Computed values

DFT (r2SCAN) run on MgCd3S2Te2 in Cm, (010) surface, 4.3 Å film finished: valence band maximum below the vacuum level = 6.05 eV
DFT-PBEsol run on RuTi2 in P4/mmm finished: D(E) averaged from about 0.4 eV below to about 0.4 eV above EF = 0.828 states/eV per atom